Task: estimate the r2SCAN+rVV10 result for BiSbAs in No. 12.
Answer: avg. Im ε_inter for λ from 800 to 2500 nm 45